Calculated properties

Q: What does PBEsol give for Co₂NiPt (C2/m) ((001) biaxial strain, ε_∥ = +3.6%, ε_⊥ = 0) (remark: doubtful)?
A: The total energy per atom referenced to zero strain is 47.04 meV atom⁻¹.

Q: What does MACE-MPA-0 (machine-learned potential) give for Fe₃GaMn₃Si (R3m) (+0.5% uniaxial strain parallel to [0001])?
A: The total energy per atom referenced to zero strain is 0.267 meV atom⁻¹ and the uniaxial stress (+ tensile, − compressive) is 1.451 GPa.

Q: What does PBE+D3(BJ) give for BiSbSeTe₂ (Cm) (ε_biax = +1.5% in the (001) plane)?
A: The total energy per atom referenced to zero strain is 2.331 meV atom⁻¹ and the half-trace of the in-plane stress tensor (compression negative) is 0.844 GPa.

Task: estimate the PBEsol result for InN₂Tl (P3m1) (ε_biax = +2% in the (101̄0) plane).
Answer: total energy per atom referenced to zero strain 7.128 meV atom⁻¹ and half-trace of the in-plane stress tensor (compression negative) 3.742 GPa

Task: estimate the PET-OMat-S (machine-learned potential) result for a sheet of Sn2SeS3 (+3% biaxial strain in its plane).
Answer: total energy per atom referenced to zero strain 16.75 meV atom⁻¹ and average in-plane stress (tensile positive) 2.073 N/m

Q: What does LDA give for fresnoite (Ba₂O₈Si₂Ti) (ε_biax = -1.5% in the (100) plane)?
A: The total energy per atom referenced to zero strain is 3.008 meV atom⁻¹ and the half-trace of the in-plane stress tensor (compression negative) is -2.190 GPa.

Q: What does PBE give for In₆IrO₈Si₂ (Fm3̄m) ((001) biaxial strain, ε_∥ = -3.6%, ε_⊥ = 0)?
A: The total energy per atom referenced to zero strain is 32.22 meV atom⁻¹ and the half-trace of the in-plane stress tensor (compression negative) is -9.646 GPa.

Task: estimate the LDA result for ordered Sn₀.₂₅Ge₀.₇₅ (P3m1) (-2.4% uniaxial strain parallel to [0001]).
Answer: total energy per atom referenced to zero strain 5.677 meV atom⁻¹ and uniaxial stress (+ tensile, − compressive) -2.982 GPa

Task: estimate the MACE-MPA-0 (machine-learned potential) result for GaInO₃ (R3c) (+1.5% uniaxial strain parallel to [0001]).
Answer: total energy per atom referenced to zero strain 1.496 meV atom⁻¹ and uniaxial stress (+ tensile, − compressive) 2.807 GPa

Q: What does SevenNet-0 (machine-learned potential) give for thortveitite-type Mg2As2O7 (C2/m) (-1% biaxial strain in the (001) plane)?
A: The total energy per atom referenced to zero strain is 1.072 meV atom⁻¹ and the half-trace of the in-plane stress tensor (compression negative) is -1.418 GPa.

Task: estimate the SevenNet-l3i5+D3(BJ) (machine-learned potential) result for ordered PbHf₀.₅Zr₀.₅O₃ (P4mm) (ε_biax = -1.6% in the (110) plane).
Answer: total energy per atom referenced to zero strain 6.723 meV atom⁻¹ and half-trace of the in-plane stress tensor (compression negative) -4.850 GPa

Q: What does PBEsol give for kyawthuite (BiO₄Sb) ([010], [001] shear strain component = +3.6%)?
A: The total energy per atom referenced to zero strain is 4.937 meV atom⁻¹ and the shear stress τ is 3.356 GPa.

Task: estimate the PET-OMat-S (machine-learned potential) result for C15 ZrZn2 (Fd-3m) (-2% uniaxial strain along [001]).
Answer: total energy per atom referenced to zero strain 3.105 meV atom⁻¹ and uniaxial stress (+ tensile, − compressive) -2.951 GPa

Task: estimate the LDA result for rock-salt CTa (+0.75% uniaxial strain parallel to [111]) (remark: doubtful: it includes the strain energy of another functional's geometry).
Answer: total energy per atom referenced to zero strain 2.405 meV atom⁻¹

Q: What does rigid-ion Morse (force field) give for SnO2 (C2) (+2% biaxial strain in the (001) plane)?
A: The total energy per atom referenced to zero strain is 3.472 meV atom⁻¹ and the half-trace of the in-plane stress tensor (compression negative) is 0.882 GPa.

Q: What does PET-OMat-S (machine-learned potential) give for delafossite AgAlO₂ (R3̄m) (uniaxial ε_[0001] = -3.6%, ε_⊥ = 0)?
A: The total energy per atom referenced to zero strain is 21.99 meV atom⁻¹ and the uniaxial stress (+ tensile, − compressive) is -18.22 GPa.

Task: estimate the MACE-MPA-0+D3(BJ) (machine-learned potential) result for ordered LiTa₀.₅Nb₀.₅O₃ (R3̄) (+4.5% uniaxial strain parallel to [0001]).
Answer: total energy per atom referenced to zero strain 13.36 meV atom⁻¹ and uniaxial stress (+ tensile, − compressive) 9.131 GPa

Q: What does LAK give for clausthalite (PbSe) (ε_biax = -1% in the (111) plane)?
A: The total energy per atom referenced to zero strain is 1.579 meV atom⁻¹ and the half-trace of the in-plane stress tensor (compression negative) is -0.766 GPa.

Q: What does MACE-MPA-0 (machine-learned potential) give for Pt₃Zn₅ (Pmm2) (ε_biax = +0.75% in the (001) plane)?
A: The total energy per atom referenced to zero strain is 0.889 meV atom⁻¹ and the half-trace of the in-plane stress tensor (compression negative) is 1.278 GPa.

Task: estimate the SevenNet-0 (machine-learned potential) result for Ge₂Si₃Sn (P3m1) ((101̄0) biaxial strain, ε_∥ = +2.4%, ε_⊥ = 0).
Answer: total energy per atom referenced to zero strain 11.60 meV atom⁻¹ and half-trace of the in-plane stress tensor (compression negative) 3.127 GPa

Task: estimate the r2SCAN result for ordered Mg₀.₇₅Zn₀.₂₅Te (Cmmm) (+3% uniaxial strain parallel to [001]).
Answer: total energy per atom referenced to zero strain 5.229 meV atom⁻¹ and uniaxial stress (+ tensile, − compressive) 2.115 GPa

Q: What does PET-OMAD-S (machine-learned potential) give for Ir₂NiPtSi₄ (Pm) (ε_biax = -1.6% in the (100) plane)?
A: The total energy per atom referenced to zero strain is 7.560 meV atom⁻¹ and the half-trace of the in-plane stress tensor (compression negative) is -5.561 GPa.

Task: estimate the PET-OMAD-S (machine-learned potential) result for ordered AlP₀.₈₇₅As₀.₁₂₅ (R3m) (ε_biax = -1.5% in the (0001) plane).
Answer: total energy per atom referenced to zero strain 5.113 meV atom⁻¹ and half-trace of the in-plane stress tensor (compression negative) -2.687 GPa

Q: What does SevenNet-l3i5 (machine-learned potential) give for LaNaO₆Ti₂ (P4/mmm) ([100], [001] shear strain component = +1.8%)?
A: The total energy per atom referenced to zero strain is 0.928 meV atom⁻¹ and the shear stress τ is 1.380 GPa.